Relaxed structures from a DFT study of the reaction ZnEt2 → ZnEt* + Et* (dissociative adsorption) on bare Al(111)

They can include metastable forms and reference structures, such as a clean host or a free molecule. Learned potentials proposed many of the starting structures, and made any amorphous part.

A slab (Al64C4H10Zn), relaxed in r2SCAN+rVV10 with the first 32 atoms held:
79
Lattice="11.281 0 0 -5.6405 9.7696 0 0 0 25" pbc="T T F"
Al 0 1.628 6
Al 2.82 1.628 6
Al 5.641 1.628 6
Al 8.461 1.628 6
Al -1.41 4.071 6
Al 1.41 4.071 6
Al 4.23 4.071 6
Al 7.051 4.071 6
Al -2.82 6.513 6
Al 0 6.513 6
Al 2.82 6.513 6
Al 5.641 6.513 6
Al -4.23 8.956 6
Al -1.41 8.956 6
Al 1.41 8.956 6
Al 4.23 8.956 6
Al 1.41 0.814 8.303
Al 4.23 0.814 8.303
Al 7.051 0.814 8.303
Al 9.871 0.814 8.303
Al 0 3.257 8.303
Al 2.82 3.257 8.303
Al 5.64 3.257 8.303
Al 8.461 3.257 8.303
Al -1.41 5.699 8.303
Al 1.41 5.699 8.303
Al 4.23 5.699 8.303
Al 7.051 5.699 8.303
Al -2.82 8.141 8.303
Al 0 8.141 8.303
Al 2.82 8.141 8.303
Al 5.641 8.141 8.303
Al 0.001 0 10.589
Al 5.647 0.001 10.573
Al 8.467 0.004 10.586
Al -1.409 2.442 10.587
Al 1.412 2.449 10.596
Al 4.232 2.447 10.593
Al 7.057 2.447 10.582
Al -0.002 4.884 10.568
Al 2.821 4.881 10.599
Al 5.641 4.886 10.593
Al 8.457 4.886 10.586
Al -1.417 7.325 10.577
Al 1.415 7.334 10.572
Al 4.238 7.33 10.582
Al 7.048 7.323 10.587
Al -2.825 9.763 10.564
Al 0.018 1.639 12.915
Al 2.846 1.582 12.885
Al 5.669 1.621 12.876
Al 8.472 1.631 12.907
Al -1.424 4.075 12.878
Al 1.386 4.118 12.936
Al 4.234 4.067 12.933
Al 7.053 4.07 12.908
Al -2.821 6.513 12.905
Al -0.003 6.536 12.864
Al 2.83 6.538 12.873
Al 5.64 6.513 12.908
Al -4.232 8.938 12.882
Al -1.4 8.945 12.873
Al 1.423 8.963 12.897
Al 4.242 8.962 12.909
Zn 2.331 2.937 15.022
H 0.614 5.018 15.387
H 3.834 0.79 15.523
H 1.433 0.049 15.925
C 1.351 4.434 15.944
H 2.933 5.931 15.875
C 3.122 1.421 16.059
C 2.371 5.348 16.612
C 2.012 0.584 16.686
H 0.782 3.858 16.685
H 3.699 1.951 16.828
H 3.102 4.787 17.199
H 1.306 1.197 17.252
H 1.892 6.065 17.288
H -3.23 9.599 17.374

A slab (Al64C4H10Zn), relaxed in r2SCAN+rVV10 with the first 32 atoms held:
79
Lattice="11.281 0 0 -5.6405 9.7696 0 0 0 25" pbc="T T F"
Al 0 1.628 6
Al 2.82 1.628 6
Al 5.641 1.628 6
Al 8.461 1.628 6
Al -1.41 4.071 6
Al 1.41 4.071 6
Al 4.23 4.071 6
Al 7.051 4.071 6
Al -2.82 6.513 6
Al 0 6.513 6
Al 2.82 6.513 6
Al 5.641 6.513 6
Al -4.23 8.956 6
Al -1.41 8.956 6
Al 1.41 8.956 6
Al 4.23 8.956 6
Al 1.41 0.814 8.303
Al 4.23 0.814 8.303
Al 7.051 0.814 8.303
Al 9.871 0.814 8.303
Al 0 3.257 8.303
Al 2.82 3.257 8.303
Al 5.64 3.257 8.303
Al 8.461 3.257 8.303
Al -1.41 5.699 8.303
Al 1.41 5.699 8.303
Al 4.23 5.699 8.303
Al 7.051 5.699 8.303
Al -2.82 8.141 8.303
Al 0 8.141 8.303
Al 2.82 8.141 8.303
Al 5.641 8.141 8.303
Al 0.002 0 10.589
Al 5.646 0.002 10.574
Al 8.465 0.003 10.585
Al -1.411 2.441 10.584
Al 4.235 2.446 10.592
Al 7.056 2.447 10.582
Al 1.411 2.453 10.596
Al 0.002 4.882 10.571
Al 2.817 4.878 10.602
Al 5.641 4.888 10.591
Al 8.457 4.887 10.585
Al -1.418 7.327 10.577
Al 1.414 7.335 10.57
Al 4.237 7.331 10.58
Al 7.048 7.323 10.589
Al -2.825 9.761 10.564
Al 0.018 1.632 12.912
Al 2.843 1.579 12.864
Al 5.663 1.62 12.883
Al 8.473 1.627 12.906
Al -1.419 4.068 12.876
Al 4.237 4.072 12.923
Al 7.056 4.062 12.907
Al -2.817 6.504 12.905
Al 0 6.534 12.861
Al 2.828 6.537 12.868
Al 5.644 6.51 12.908
Al -4.231 8.933 12.891
Al -1.4 8.942 12.877
Al 1.417 8.966 12.897
Al 4.239 8.958 12.906
Al 1.386 4.115 12.979
Zn 2.413 2.946 15.021
H 0.516 4.934 15.327
H 3.322 0.584 15.67
H 2.743 6.043 15.806
C 1.305 4.408 15.871
C 3.343 1.575 16.132
H 4.397 1.872 16.184
C 2.25 5.398 16.541
H 0.789 3.783 16.611
H 3.043 4.897 17.103
H 1.72 6.056 17.239
H 1.655 1.24 17.474
C 2.706 1.537 17.519
H 2.743 2.512 18.012
H 3.213 0.824 18.178

A slab (Al64C4H10Zn), relaxed in r2SCAN+rVV10 with the first 32 atoms held:
79
Lattice="11.281 0 0 -5.6405 9.7696 0 0 0 25" pbc="T T F"
Al 0 1.628 6
Al 2.82 1.628 6
Al 5.641 1.628 6
Al 8.461 1.628 6
Al -1.41 4.071 6
Al 1.41 4.071 6
Al 4.23 4.071 6
Al 7.051 4.071 6
Al -2.82 6.513 6
Al 0 6.513 6
Al 2.82 6.513 6
Al 5.641 6.513 6
Al -4.23 8.956 6
Al -1.41 8.956 6
Al 1.41 8.956 6
Al 4.23 8.956 6
Al 1.41 0.814 8.303
Al 4.23 0.814 8.303
Al 7.051 0.814 8.303
Al 9.871 0.814 8.303
Al 0 3.257 8.303
Al 2.82 3.257 8.303
Al 5.64 3.257 8.303
Al 8.461 3.257 8.303
Al -1.41 5.699 8.303
Al 1.41 5.699 8.303
Al 4.23 5.699 8.303
Al 7.051 5.699 8.303
Al -2.82 8.141 8.303
Al 0 8.141 8.303
Al 2.82 8.141 8.303
Al 5.641 8.141 8.303
Al 4.231 2.443 10.606
Al 7.052 2.447 10.578
Al 9.868 2.443 10.568
Al 1.413 2.474 10.61
Al -2.82 4.892 10.582
Al 0.032 4.866 10.61
Al 2.792 4.865 10.617
Al 5.646 4.889 10.589
Al -4.229 7.327 10.584
Al -1.416 7.324 10.578
Al 1.41 7.328 10.567
Al 4.237 7.319 10.577
Al -5.632 9.765 10.574
Al -2.82 9.766 10.589
Al -0.003 9.764 10.579
Al 2.821 9.769 10.574
Al -0.014 1.624 12.853
Al 2.798 1.617 12.891
Al 5.692 1.597 12.867
Al 8.468 1.621 12.886
Al -1.425 4.067 12.861
Al 4.234 4.1 12.888
Al 7.061 4.075 12.907
Al -2.828 6.518 12.899
Al -0.006 6.531 12.851
Al 2.813 6.521 12.865
Al 5.647 6.521 12.896
Al -4.234 8.947 12.893
Al -1.412 8.947 12.905
Al 1.42 8.948 12.886
Al 4.231 8.952 12.88
Al 1.38 4.076 13.405
Zn 4.304 2.423 14.91
C 1.264 4.192 15.421
H 0.55 4.994 15.65
H 2.24 4.558 15.763
H -0.117 2.568 15.873
H 1.576 2.104 15.979
C 0.875 2.922 16.171
C 4.552 2.261 16.851
H 5.564 1.859 16.97
H 3.862 1.487 17.2
H 0.849 3.076 17.255
H 5.043 4.343 17.293
H 3.361 3.928 17.598
C 4.384 3.549 17.651
H 4.613 3.393 18.71

A slab (Al64C4H10Zn), relaxed in r2SCAN+rVV10 with the first 32 atoms held:
79
Lattice="11.281 0 0 -5.6405 9.7696 0 0 0 25" pbc="T T F"
Al 0 1.628 6
Al 2.82 1.628 6
Al 5.64 1.628 6
Al 8.461 1.628 6
Al -1.41 4.071 6
Al 1.41 4.071 6
Al 4.23 4.071 6
Al 7.051 4.071 6
Al -2.82 6.513 6
Al 0 6.513 6
Al 2.82 6.513 6
Al 5.64 6.513 6
Al -4.23 8.956 6
Al -1.41 8.956 6
Al 1.41 8.956 6
Al 4.23 8.956 6
Al 1.41 0.814 8.303
Al 4.23 0.814 8.303
Al 7.051 0.814 8.303
Al 9.871 0.814 8.303
Al 0 3.257 8.303
Al 2.82 3.257 8.303
Al 5.64 3.257 8.303
Al 8.461 3.257 8.303
Al -1.41 5.699 8.303
Al 1.41 5.699 8.303
Al 4.23 5.699 8.303
Al 7.051 5.699 8.303
Al -2.82 8.141 8.303
Al 0 8.141 8.303
Al 2.82 8.141 8.303
Al 5.64 8.141 8.303
Al 2.821 0.035 10.61
Al -1.411 2.449 10.578
Al 1.438 2.423 10.604
Al 4.2 2.429 10.613
Al 7.048 2.452 10.574
Al -2.821 4.885 10.585
Al -0.009 4.887 10.583
Al 2.822 4.886 10.605
Al 5.643 4.889 10.593
Al -4.225 7.323 10.581
Al -1.416 7.324 10.582
Al 1.406 7.324 10.582
Al 4.236 7.325 10.583
Al 0.001 9.767 10.568
Al 2.82 9.768 10.575
Al 5.638 9.767 10.569
Al -0.002 1.613 12.865
Al 5.652 1.62 12.852
Al 8.463 1.63 12.88
Al 1.38 4.046 12.857
Al -1.419 4.071 12.897
Al 4.254 4.06 12.9
Al 7.061 4.073 12.894
Al -2.816 6.503 12.9
Al -0.006 6.516 12.904
Al 5.656 6.521 12.907
Al 2.823 6.573 12.881
Al -4.239 8.944 12.855
Al -1.399 8.944 12.861
Al 1.412 8.965 12.887
Al 4.231 8.966 12.889
Al 2.829 1.606 13.429
Zn 2.811 4.948 14.894
C 2.812 1.453 15.447
H 2.39 0.468 15.683
H 4.875 0.871 15.845
H 2.083 2.185 15.816
H 4.598 2.606 15.951
C 4.15 1.629 16.16
H 0.347 5.798 16.546
H 0.399 4.043 16.596
C 2.358 4.988 16.802
C 0.847 4.947 17.017
H 4.049 1.546 17.247
H 2.791 5.898 17.227
H 2.851 4.139 17.284
H 0.589 4.97 18.081

A slab (Al64C4H10Zn), relaxed in r2SCAN+rVV10 with the first 32 atoms held:
79
Lattice="11.281 0 0 -5.6405 9.7696 0 0 0 25" pbc="T T F"
Al 0 1.628 6
Al 2.82 1.628 6
Al 5.641 1.628 6
Al 8.461 1.628 6
Al -1.41 4.071 6
Al 1.41 4.071 6
Al 4.23 4.071 6
Al 7.051 4.071 6
Al -2.82 6.513 6
Al 0 6.513 6
Al 2.82 6.513 6
Al 5.641 6.513 6
Al -4.23 8.956 6
Al -1.41 8.956 6
Al 1.41 8.956 6
Al 4.23 8.956 6
Al 1.41 0.814 8.303
Al 4.23 0.814 8.303
Al 7.051 0.814 8.303
Al 9.871 0.814 8.303
Al 0 3.257 8.303
Al 2.82 3.257 8.303
Al 5.64 3.257 8.303
Al 8.461 3.257 8.303
Al -1.41 5.699 8.303
Al 1.41 5.699 8.303
Al 4.23 5.699 8.303
Al 7.051 5.699 8.303
Al -2.82 8.141 8.303
Al 0 8.141 8.303
Al 2.82 8.141 8.303
Al 5.641 8.141 8.303
Al 0 0 10.573
Al 2.82 0.036 10.61
Al 8.464 0 10.575
Al 1.442 2.428 10.618
Al 4.202 2.425 10.603
Al -1.404 2.452 10.579
Al 7.054 2.451 10.572
Al -2.82 4.887 10.584
Al -0.006 4.889 10.591
Al 2.817 4.885 10.601
Al 5.648 4.888 10.583
Al -4.224 7.325 10.581
Al -1.416 7.325 10.584
Al 1.404 7.326 10.58
Al 4.237 7.328 10.579
Al 0.001 9.767 10.568
Al 5.65 1.616 12.847
Al 0 1.617 12.873
Al 8.462 1.63 12.88
Al 4.256 4.049 12.865
Al -1.422 4.073 12.897
Al 1.379 4.059 12.893
Al 7.06 4.073 12.891
Al -2.824 6.504 12.902
Al -0.013 6.522 12.909
Al 5.647 6.516 12.906
Al 2.82 6.573 12.865
Al -4.24 8.944 12.86
Al -1.403 8.948 12.863
Al 1.413 8.964 12.885
Al 4.232 8.965 12.891
Al 2.829 1.603 13.441
Zn 2.8 4.938 14.883
C 2.836 1.467 15.46
H 2.438 0.476 15.71
H 4.913 0.929 15.844
H 2.096 2.188 15.83
H 4.606 2.66 15.922
C 4.179 1.679 16.154
H 4.678 6.716 16.539
H 5.322 5.086 16.664
C 3.145 5.184 16.797
C 4.541 5.753 17.039
H 4.092 1.616 17.243
H 2.373 5.856 17.185
H 3.017 4.219 17.295
H 4.737 5.912 18.105

A slab (Al64C4H10Zn), relaxed in r2SCAN+rVV10 with the first 32 atoms held:
79
Lattice="11.281 0 0 -5.6405 9.7696 0 0 0 25" pbc="T T F"
Al 0 1.628 6
Al 2.82 1.628 6
Al 5.641 1.628 6
Al 8.461 1.628 6
Al -1.41 4.071 6
Al 1.41 4.071 6
Al 4.23 4.071 6
Al 7.051 4.071 6
Al -2.82 6.513 6
Al 0 6.513 6
Al 2.82 6.513 6
Al 5.641 6.513 6
Al -4.23 8.956 6
Al -1.41 8.956 6
Al 1.41 8.956 6
Al 4.23 8.956 6
Al 1.41 0.814 8.303
Al 4.23 0.814 8.303
Al 7.051 0.814 8.303
Al 9.871 0.814 8.303
Al 0 3.257 8.303
Al 2.82 3.257 8.303
Al 5.64 3.257 8.303
Al 8.461 3.257 8.303
Al -1.41 5.699 8.303
Al 1.41 5.699 8.303
Al 4.23 5.699 8.303
Al 7.051 5.699 8.303
Al -2.82 8.141 8.303
Al 0 8.141 8.303
Al 2.82 8.141 8.303
Al 5.641 8.141 8.303
Al -0.002 0.002 10.602
Al 2.82 0.033 10.603
Al 5.644 0 10.568
Al 8.459 0.006 10.58
Al 1.438 2.422 10.617
Al 4.199 2.425 10.61
Al 7.05 2.449 10.584
Al 9.865 2.445 10.591
Al -0.005 4.875 10.579
Al 2.82 4.885 10.572
Al 5.646 4.881 10.581
Al 8.458 4.884 10.584
Al -1.416 7.321 10.572
Al 1.412 7.325 10.575
Al 4.233 7.321 10.58
Al 7.051 7.319 10.584
Al -1.393 8.954 12.848
Al 5.652 1.627 12.863
Al 8.448 1.637 12.91
Al -0.003 1.663 12.892
Al -1.416 4.082 12.897
Al 1.422 4.077 12.872
Al 4.236 4.084 12.86
Al 7.057 4.081 12.901
Al -2.815 6.505 12.891
Al 0.001 6.512 12.88
Al 2.814 6.509 12.891
Al 5.64 6.506 12.907
Al -4.198 8.942 12.868
Al 4.18 8.928 12.866
Al 1.406 8.951 12.886
Al 2.849 1.632 13.441
Zn 5.586 9.764 14.883
C 2.971 1.7 15.46
H 3.635 2.537 15.707
H 4.466 0.161 15.847
H 1.978 1.987 15.829
H -2.831 9.342 15.928
C 3.451 0.429 16.157
H 5.018 7.263 16.584
H 6.748 7.549 16.702
C 5.546 9.37 16.804
C 5.775 7.884 17.071
H 3.464 0.539 17.246
H 4.573 9.693 17.184
H 0.667 0.213 17.294
H 5.74 7.655 18.142

A slab (Al64C4H10Zn), relaxed in r2SCAN+rVV10 with the first 32 atoms held:
79
Lattice="11.281 0 0 -5.6405 9.7696 0 0 0 25" pbc="T T F"
Al 0 1.628 6
Al 2.82 1.628 6
Al 5.641 1.628 6
Al 8.461 1.628 6
Al -1.41 4.071 6
Al 1.41 4.071 6
Al 4.23 4.071 6
Al 7.051 4.071 6
Al -2.82 6.513 6
Al 0 6.513 6
Al 2.82 6.513 6
Al 5.641 6.513 6
Al -4.23 8.956 6
Al -1.41 8.956 6
Al 1.41 8.956 6
Al 4.23 8.956 6
Al 1.41 0.814 8.303
Al 4.23 0.814 8.303
Al 7.051 0.814 8.303
Al 9.871 0.814 8.303
Al 0 3.257 8.303
Al 2.82 3.257 8.303
Al 5.64 3.257 8.303
Al 8.461 3.257 8.303
Al -1.41 5.699 8.303
Al 1.41 5.699 8.303
Al 4.23 5.699 8.303
Al 7.051 5.699 8.303
Al -2.82 8.141 8.303
Al 0 8.141 8.303
Al 2.82 8.141 8.303
Al 5.641 8.141 8.303
Al 2.819 0.034 10.608
Al 5.645 0 10.566
Al 8.46 0.005 10.582
Al 11.279 0 10.602
Al 1.439 2.424 10.615
Al 4.199 2.425 10.609
Al 7.05 2.45 10.582
Al 9.865 2.447 10.586
Al -0.004 4.879 10.578
Al 2.822 4.887 10.571
Al 5.647 4.883 10.581
Al 8.459 4.885 10.584
Al -1.417 7.323 10.572
Al 1.413 7.327 10.576
Al 4.233 7.323 10.583
Al 7.05 7.321 10.588
Al -1.398 8.951 12.846
Al 5.651 1.626 12.86
Al 8.449 1.633 12.904
Al -0.003 1.66 12.877
Al -1.417 4.079 12.893
Al 1.42 4.078 12.868
Al 4.236 4.086 12.857
Al 7.057 4.075 12.9
Al -2.817 6.502 12.893
Al 0.001 6.51 12.881
Al 2.813 6.508 12.893
Al 5.641 6.503 12.908
Al -4.206 8.944 12.88
Al 1.403 8.949 12.887
Al 4.181 8.927 12.876
Al 2.845 1.637 13.433
Zn 5.59 9.768 14.895
C 2.962 1.703 15.454
H 3.578 2.576 15.704
H 4.54 0.246 15.83
H 1.957 1.933 15.829
H -2.723 9.339 15.919
C 3.513 0.459 16.145
C 5.432 9.642 16.845
H 3.755 8.244 16.863
H 5.328 7.466 16.975
H 3.528 0.569 17.235
H 10.503 0.746 17.176
C 4.758 8.345 17.286
H -4.845 9.733 17.269
H 4.656 8.295 18.376

A slab (Al64C4H10Zn), relaxed in r2SCAN+rVV10 with the first 32 atoms held:
79
Lattice="11.281 0 0 -5.6405 9.7696 0 0 0 25" pbc="T T F"
Al 0 1.628 6
Al 2.82 1.628 6
Al 5.64 1.628 6
Al 8.461 1.628 6
Al -1.41 4.071 6
Al 1.41 4.071 6
Al 4.23 4.071 6
Al 7.051 4.071 6
Al -2.82 6.513 6
Al 0 6.513 6
Al 2.82 6.513 6
Al 5.64 6.513 6
Al -4.23 8.956 6
Al -1.41 8.956 6
Al 1.41 8.956 6
Al 4.23 8.956 6
Al 1.41 0.814 8.303
Al 4.23 0.814 8.303
Al 7.051 0.814 8.303
Al 9.871 0.814 8.303
Al 0 3.257 8.303
Al 2.82 3.257 8.303
Al 5.64 3.257 8.303
Al 8.461 3.257 8.303
Al -1.41 5.699 8.303
Al 1.41 5.699 8.303
Al 4.23 5.699 8.303
Al 7.051 5.699 8.303
Al -2.82 8.141 8.303
Al 0 8.141 8.303
Al 2.82 8.141 8.303
Al 5.64 8.141 8.303
Al 8.461 0 10.579
Al 4.241 2.436 10.587
Al 7.049 2.442 10.611
Al 9.869 2.439 10.57
Al 1.412 2.476 10.599
Al -2.815 4.891 10.582
Al 0.028 4.866 10.607
Al 2.782 4.876 10.589
Al 5.649 4.887 10.593
Al -4.228 7.324 10.583
Al -1.415 7.324 10.581
Al 1.409 7.332 10.571
Al 4.235 7.325 10.578
Al -5.636 9.763 10.574
Al -2.82 9.764 10.575
Al 0.001 9.766 10.585
Al 4.176 4.094 12.816
Al -0.001 1.624 12.852
Al 2.829 1.622 12.86
Al 5.652 1.586 12.929
Al 8.465 1.618 12.903
Al -1.398 4.062 12.864
Al 7.093 4.086 12.907
Al -2.818 6.524 12.893
Al 0 6.52 12.864
Al 2.806 6.533 12.856
Al 5.643 6.509 12.904
Al -4.227 8.944 12.884
Al -1.414 8.945 12.891
Al 1.418 8.953 12.892
Al 4.233 8.95 12.888
Al 1.393 4.066 13.403
Zn 5.546 3.294 14.889
C 1.455 4.094 15.425
H 2.39 4.599 15.697
H 2.187 2.079 15.838
H 0.646 4.753 15.762
H 0.434 2.22 15.894
C 1.367 2.743 16.129
H 4.47 5.741 16.436
H 6.207 5.731 16.701
C 5.297 3.748 16.778
C 5.27 5.258 17.005
H 4.361 3.283 17.102
H 1.411 2.848 17.219
H 6.103 3.278 17.349
H 5.108 5.507 18.06
